DFT results

Crystal & Space group & Theory & Refractive index in the long-wavelength limit & High-frequency relative permittivity & Refractive index at 589 nm & Δn (long-wavelength limit) & Birefringence (λ = 589 nm) & Abbe's number & lab value \\
\hline
sodium disilicate & Pbcn, #60 & r²SCAN shifted to the HSE06 gap & 1.49 & 2.22 & 1.50 & 0.008 & 0.008 & 73 & refractive index 1.51 (orthorhombic, at 589 nm, higher of two listed indices) \\